| formula | space group | case | method | remark | result |
|---|---|---|---|---|---|
| Li$_{3}$AlGa$_{2}$O$_{6}$ | #12 | - | PBE | - | harmonic mean of the directional hole effective masses 1.711 m_0; Hill-averaged shear modulus G$_{H}$ 78.85 GPa; VRH Young's modulus 196.6 GPa; maximum zone-centre vibrational frequency of the computational cell 590.6 1/cm; E$_{mix}$ (ref. LiAlO$_{2}$ and LiGaO$_{2}$, both R$\bar{3}$m) 7.316 meV per atom |
| Ga$_{5}$AlSb$_{3}$P$_{3}$ | #8 | - | r²SCAN | - | harmonic mean of the directional hole effective masses 0.124 m_0 |
| WMoSTe3 | Pm | - | LDA | - | harmonic mean of the directional hole effective masses 2.447 m_0 |
| TiBr$_{2}$Cl$_{2}$ | #5 | - | r²SCAN+D3(BJ) | doubtful | harmonic mean of the directional hole effective masses 1.758 m_0 |
| ordered Mg$_{0.5}$Zn$_{0.5}$I$_{2}$ | #10 | - | r²SCAN+D3(BJ) | - | harmonic mean of the directional hole effective masses 0.710 m_0 |
| TlBiSeTe | R3m | - | GLLB-SC | - | harmonic mean of the directional hole effective masses 0.117 m_0 |
| SnZnS$_{2}$ | #160 | - | rev-vdW-DF2 | - | harmonic mean of the directional hole effective masses 0.552 m_0 |
| 1T-SnSe2 | P-3m1 | sheet, 4 layers | PBEsol+D3(BJ) | - | harmonic mean of the directional hole effective masses 0.413 m_0 |
| Cs$_{4}$Sn$_{3}$PbF$_{12}$ | #229 | - | PBE | - | harmonic mean of the directional hole effective masses 0.234 m_0 |
| ordered Sn$_{0.5}$Ge$_{0.5}$S$_{0.25}$Se$_{0.75}$ | #6 | - | LDA | - | harmonic mean of the directional hole effective masses 0.259 m_0 |
| ordered Zn$_{0.4}$Cd$_{0.6}$S$_{0.2}$Se$_{0.4}$Te$_{0.4}$ | #8 | - | PBE | doubtful | harmonic mean of the directional hole effective masses 0.480 m_0 |
| ordered GaAl$_{0.5}$In$_{0.5}$O$_{3}$ | #146 | - | AM05 | - | harmonic mean of the directional hole effective masses 1.590 m_0 |
| ordered WSe$_{0.5}$Te$_{1.5}$ | #12 | two-dimensional (2D) nanosheet, 1 monolayer | GLLB-SC | - | harmonic mean of the directional hole effective masses 0.443 m_0 |
| Y2CoAgBi2 | R3m | - | PBE | doubtful: the gap is so narrow that the bands may be inverted | harmonic mean of the directional hole effective masses 0.125 m_0 |
| ordered Hf$_{0.25}$Zr$_{0.5}$Ti$_{0.25}$O$_{2}$ | #38 | - | PBE | doubtful | harmonic mean of the directional hole effective masses 1.679 m_0 |
| TiSi$_{3}$O$_{8}$ | #21 | - | PW91 | doubtful | harmonic mean of the directional hole effective masses 2.761 m_0 |